First-principles data

Task: estimate the ωB97M-V/C-PCM//B3LYP-D4 result for the HF-promoted aqueous hydrolysis of the Si-Si bond of Si(SiH3)(OH)2-SiH3 (Si cluster model) (3 further explicit waters, etchant at 1 mol/L, direct path with no adduct) (remark: this method missed its lab check).
Answer: G_rel of the reactant complex (RC) at 25 °C, with the infinitely separated reactants set to zero 22.1 kJ mol⁻¹

Task: estimate the DFT (r2SCAN) result for GeTe in R3m, No. 160 (polar rhombohedral structure, in tension along [10-1-1], other stresses relaxed).
Answer: ε_trans along [-12-10] at ε_axial = +1% 0.0 %, ε_trans along [-12-10] at ε_axial = +2.5% 0.0 %, ε_trans along [-12-10] at ε_axial = +5% -0.1 %, ε_trans along [-12-10] at ε_axial = +5.6% -0.2 %, ε_trans along [-12-10] at ε_axial = +6.2% -0.3 % and ε_trans along [-12-10] at ε_axial = +6.9% -0.3 %